When the reaction O-H* + Hf(NO3)4 → O-Hf(NO3)3* + HNO3 on a-SiO$_2$ with a surface OH coverage of 4.1 per nm² (10 Pa gas pressure, 1.45 nm² cell) is calculated with transition-state theory on HSE06-D3(BJ)//r2SCAN+rVV10 (remark: r2SCAN+rVV10 missed its lab check on sticking probabilities; one patch of a glass that a learned potential made; the slab has a lower form), the Arrhenius E$_a$ of the reaction from the adsorbed state at 250 °C is 1.12 eV, the log k (base 10, k in s⁻¹) for the surface reaction from the adsorbed state at 250 °C is 3.8, the log10 of the backward rate constant (s⁻¹) at 250 °C is 7.8 and the decadic logarithm of the reaction probability per incident molecule at 250 °C is -4.0.